Simulation summary

Within r2SCAN+rVV10, Ga/Ta co-substituted ZrO<sub>2</sub> (monoclinic, P21/c) with cation fractions of 6.25% and 6.25%, respectively (stress-free, one quasi-random Zr28Ga2Ta2O64 cell) is found to have an effective coordination number (ECN) of O of 3.3 and an average bond distance of O to its bonded neighbors of 2.122 angstrom. Within harmonic transition-state theory on rev-vdW-DF2, the reaction CH3CHCHC* → CH2CHCHC* + H* on Ru(0001) (remark: this method missed its lab check on barriers) is found to have a log10 of the rate constant of the forward reaction in s⁻¹ at 200 °C of 9.7, a log10 of the rate constant of the forward reaction in s⁻¹ at 300 °C of 10.2, a log10 of the rate constant of the forward reaction in s⁻¹ at 400 °C of 10.5 and a base-10 logarithm of the per-site reverse rate constant in s⁻¹ at 300 °C and unit coverages of 6.0. NH<sub>2</sub>O⁻-induced Si–C bond scission in SiF<sub>3</sub>–CH<sub>3</sub> (low-k OSG cluster model) in aqueous solution (3 further explicit waters, etchant at 1 mol/L, associative path) was studied in r2SCAN-D4/SMD//B3LYP-D4 (remark: this method missed its lab check; the change with temperature is unreliable), where its log10(k<sub>Eyring</sub>/s⁻¹) per bond at 80 °C with 1 mol/L etchant equals -5.3. A Ta atom (bonded to 5 Cl, and to 2 Mo of the surface) of intact adsorbed TaCl5 on bare Mo(110) (coverage 0.89 per nm²) was studied in PBEsol ΔSCF on r2SCAN+rVV10 geometries (remark: its lab check passed, but had no case like this; its calibration, in a metal, may not carry over; at best metastable, as a reacted form is lower; less sure for a transition metal in a compound), where its Ta 4f7/2 core-level binding energy (CLBE, Fermi-level reference, aligned to one measured peak) equals 23.47 eV. Within DFT (PBEsol), Co in P63/mmc (under a constant hydrostatic tension of 2 GPa, in tension along [2-1-10], other stresses relaxed, stress and strain counted from the hydrostatic state) is found to have a tensile Cauchy stress σ at a strain of 1% of 2.87 GPa, a tensile Cauchy stress σ at a strain of 2.5% of 6.56 GPa, a tensile Cauchy stress σ at a strain of 5% of 10.8 GPa, a tensile Cauchy stress σ at a strain of 6.2% of 12.1 GPa, a tensile Cauchy stress σ at a strain of 7.5% of 12.8 GPa and a tensile Cauchy stress σ at a strain of 8.4% of 12.8 GPa. Within optB88-vdW//r2SCAN+rVV10, bis(cyclopentadienyl)dimethylhafnium adsorbed on a full inhibitor layer of acetic acid (bound by AcOH + NH2* → C2H3O2* + NH3; 4.3 per nm²) on a-Si<sub>3</sub>N<sub>4</sub> surface bearing 4.3 NH<sub>2</sub> groups and 4.3 NH groups per nm² (1.16 nm² cell) (remark: not checked against measurements; one patch of a glass that a learned potential made; the slab has a lower form) is found to have a non-dissociative adsorption energy (negative if bound) of -1.08 eV. an adatom of Bi on free-standing monolayer phosphorene was studied in dielectric-dependent range-separated hybrid r2SCAN, where its ground-state charge for electron chemical potential at midgap equals 0.00 e, its q<sub>max</sub> (stable charge states) equals 1 e and its lowest thermodynamically stable charge state equals -1 e. An O atom (neighbours Zn at 2.10 Å (which has 4 O), In at 2.15 Å (5 O), In at 2.16 Å (3 O), In at 2.36 Å (6 O); 2.87 Å from the defect) at an O vacancy (charge +1; the missing O was bonded to 2 In and 1 Zn; nearest metals In at 2.0 Å, In at 2.5 Å, Zn at 2.7 Å, Ga at 3.3 Å and In at 3.6 Å) in a-InGaZnO<sub>4</sub> at a low density of 4.75 g/cm³ was studied in HSE06 on r2SCAN geometries (remark: a learned potential made the glass; this form is never the stable one in HSE06), where its atomic s spin population ρ<sub>s</sub> in the PAW sphere equals 0.007 electrons and its n<sub>p</sub>↑ − n<sub>p</sub>↓ within the atomic PAW sphere equals 0.069 electrons.